DFT results

- SrRuTeO6 (P-31c, no. 163): r²SCAN direction-averaged hole mass mh (harmonic mean) 2.142 mₑ, maximum site-projected spin moment 1.531 Bohr magnetons, energy relative to the ordered P312 structure -0.130 meV per atom
- ZrTaMo4 (Cmmm, no. 65): SCAN (remark: doubtful: it includes the strain energy of another functional's geometry) enthalpy of formation -0.10 eV per atom
- Ru3CuZn4 (Cmcm): PBEsol+DMFT largest local d moment surviving at long times in the paramagnet 0.400 Bohr magnetons, largest unscreened (instantaneous) d-shell local moment 1.478 Bohr magnetons, QP mass enhancement 1.380
- MgTaIr2 (Fm-3m, no. 225): PET-OMat-S (machine-learned potential) mean atomic volume 15.8 Å³/atom
- Mg4Pt2Ag (R-3m, no. 166), (0001) plane strained biaxially by -2.4%: HSE06 DOS near EF (about ±0.2 eV) 0.279 states/eV per atom
- MnCuS2 (R-3m, no. 166): PET-OMat-S (machine-learned potential) Hill-averaged shear modulus GH 22.53 GPa, E_VRH 61.09 GPa, single-crystal elastic constant C11 87.89 GPa, single-crystal elastic constant C12 24.09 GPa, single-crystal elastic constant C13 69.96 GPa, single-crystal elastic constant C33 270.0 GPa
- Np2Rh2Al (P4/mbm, no. 127): PET-OMat-S (machine-learned potential) (remark: without LO-TO splitting) top zone-centre optical mode 238 cm^-1
- BaZrO3 (I4/mcm, no. 140): evGW@r²SCAN energy at which optical absorption first reaches 10 per micrometre 6.035 eV, reflectance at 589 nm 12.32 %, RI at 589 nm 2.082, extinction coefficient k at 589 nm 0.000, RI at 193 nm 2.748, extinction coefficient k at 193 nm 0.291
- InGaSb2 (P4/mmm, no. 123), +1% strain applied along the [110] axis: PBEsol (remark: doubtful: the k-mesh, or the interpolation on it, may be too coarse) total energy per atom referenced to zero strain 0.833 meV per atom, uniaxial stress σ (positive in tension) 1.005 GPa
- CuPd4Se (C2/m, no. 12): vdW-DF-cx (remark: doubtful: it includes the strain energy of another functional's geometry) enthalpy of formation -0.09 eV per atom
- Nb2MoSe8 (C2/m, no. 12): PBEsol DOS near EF (about ±0.4 eV) 0.557 states/eV per atom
- Ta4MoSi3 (I4/mcm, no. 140): r²SCAN ρ_calc 12.14 g/cm3, mean nearest-neighbor separation 2.596 angstrom, unit-cell parameter a 9.919 angstrom, c lattice constant 5.029 angstrom, ⟨d⟩ from the Ta site to its 15 NNs 2.956 angstrom
- CuAl2S3I (Cm, no. 8): LDA average electron effective mass 0.49 mₑ
- NiTiO3 (R32, no. 155), (0001) plane strained biaxially by -3%: PBEsol+DMFT (remark: not the ground state) computed bandgap 2.97 eV
- La2AgAs2O (C2/m, no. 12): HSE06 unit-cell parameter a 15.39 angstrom, lattice constant b 4.387 angstrom, c lattice constant 11.04 angstrom, ρ_calc 6.820 g/cm3, mean nearest-neighbor separation 2.480 angstrom, lattice angle β of the conventional cell 133.9 deg
- ZnV2Se4 (C2/m, no. 12), (001) plane strained biaxially by +0.5%: r²SCAN DOS near EF (about ±0.2 eV) 0.435 states/eV per atom, total energy per atom referenced to zero strain 0.390 meV per atom, mean in-plane stress (negative in compression) 0.731 GPa
- tetragonal CaTiO3 (I4/mcm): r²SCAN unit-cell parameter a 5.372 angstrom, c lattice constant 7.794 angstrom, ρ_calc 4.014 g/cm3, mean nearest-neighbor separation 2.046 angstrom, shortest Ti–neighbor distance in the first coordination shell 1.949 angstrom, maximum distance from Ti to its first-shell neighbors 1.950 angstrom [expt.: a = 5.498, c = 7.783 Å (tetragonal, high-temperature phase, between 1498 and 1634 K); CaTiO3 (perovskite, Pnma): density 3.98 g/cm³]
- Zr5Mn3 (P4/mmm, no. 123): PBEsol mean atomic volume 17.1 Å³/atom
- Zr3Ni2Si3Ge (Cm, no. 8): PBEsol DOS near EF (about ±0.2 eV) 0.365 states/eV per atom
- Ga7AlTe2Se6 (P3m1), +2% uniaxial strain along [1-100]: rev-vdW-DF2 mean atomic volume 26.6 Å³/atom
- CoNiAlSi2 (Pm, no. 6): SevenNet-0 (machine-learned potential) Hill-averaged shear modulus GH 32.62 GPa, E_VRH 90.60 GPa, largest normal-mode wavenumber at the simulation cell's Brillouin-zone center 381.0 cm^-1, energy relative to the ordered P2/c structure -0.006 meV per atom, ν_VRH 0.389, longitudinal sound velocity vl (polycrystalline) 5.839 km s⁻¹
- KRbCu2C4 (P4/mmm, no. 123): PBEsol enthalpy of formation 0.38 eV per atom
- InAl3P4 (P3m1, no. 156): rev-vdW-DF2 enthalpy of formation -0.52 eV per atom
- BaPdRhGe2 (F222, no. 22), F222 ordering: PBEsol mean atomic volume 21.0 Å³/atom